| Crystal | Space group | System | Method | Remark | Substitution energy E$_{sub}$ [eV] |
|---|---|---|---|---|---|
| chalcopyrite BCuS$_{2}$ | - | As$_\text{B}$ defect, 1 in 10 | PBEsol | - | 2.71 |
| Ba$_{3}$Mn$_{2}$O$_{9}$W | P$\bar{3}$m1 | Mg$_\text{Mn}$ defect, 1 in 4 | PBEsol | - | -2.49 |
| Ga$_{3}$IrY$_{2}$ | P6$_{3}$/mmc | Ge$_\text{Ga}$ defect, 1 in 18 | r²SCAN+D3(BJ)-ATM+SOC | doubtful: it includes the strain energy of another functional's geometry | 0.48 |
| Ag2ZnSiS4 | Pmn21 | B substituting for Si, 1 in 4 | PET-OMat-S (machine-learned potential) | - | 1.39 |
| C$_{6}$Cd$_{2}$N$_{6}$Ru | P$\bar{3}$1m | Se$_\text{N}$ defect, 1 in 18 | PET-OMat-S (machine-learned potential) | - | 2.56 |
| BiHfMg | I4/mmm | Mo$_\text{Hf}$ defect, 1 in 10 | AM05 | doubtful: it includes the strain energy of another functional's geometry | 1.31 |
| L12 Pt3Ag | Pm-3m | Sn substituting for Ag, 1 in 8 | AM05 | doubtful: it includes the strain energy of another functional's geometry | -1.46 |
| Al$_{5}$Ba$_{4}$GaSr | P$\bar{6}$m2 | In$_\text{Ga}$ defect, 1 in 4 | PBEsol | - | -0.39 |
| Ge$_{3}$Se$_{4}$TeY$_{8}$ | R$\bar{3}$m | Br$_\text{Se}$ defect (site 1 of 2), 1 in 8 | r2SCAN | - | 1.75 |
| AlInSb$_{2}$ | R3m | Pb$_\text{Al}$ defect, 1 in 7 | PET-MAD-S 1.6 (machine-learned potential) | - | 0.79 |
| Ba$_{6}$Ni$_{5}$O$_{15}$ | R32 | Pt$_\text{Ni}$ defect (site 2 of 3), 1 in 5 | r2SCAN | - | 0.74 |
| USeO5 | No. 11 | S incorporated on the O sublattice (SO) (site 1 of 3), 1 out of 20 | mBEEF | doubtful: it includes the strain energy of another functional's geometry | 2.74 |
| Y8Bi3SbTe4 | R-3m | Se substituting for Te (site 1 of 2), 1 in 8 | PET-OMAD-S (machine-learned potential) | - | -0.61 |
| Ga$_{3}$NiPt$_{4}$Y$_{2}$ | C222 | Al$_\text{Pt}$ defect (site 2 of 3), 1 in 12 | HSE06 | - | 1.26 |
| NaCl-type indium monotelluride | - | Bi$_\text{In}$ defect, 1 in 16 | r2SCAN | doubtful | 0.64 |
| chalcopyrite copper gallium disulfide | I$\bar{4}$2d | Sn$_\text{Ga}$ defect, 1 in 8 | AM05 | doubtful: it includes the strain energy of another functional's geometry | 1.80 |